DFT results

We ran r2SCAN+rVV10 on polar orthorhombic (Pca21) Hf0.5Zr0.5O2 with Te on 6.25% of the cation sites (stress-free, one quasi-random Hf15Zr15Te2O64 cell) and found that its average AIM (Bader) charge of Te is 2.48 e, its average AIM (Bader) charge of Hf is 2.73 e, its average AIM (Bader) charge of Zr is 2.69 e and its average AIM (Bader) charge of O is -1.35 e.
We ran r2SCAN+rVV10 on Te-substituted ZrO2 (monoclinic, P21/c) with a Te cation fraction of 3.12% (stress-free, Zr31TeO64 SQS supercell, one configuration) and found that its average AIM (Bader) charge of Te is 2.50 e, its average AIM (Bader) charge of Zr is 2.68 e and its average AIM (Bader) charge of O is -1.34 e.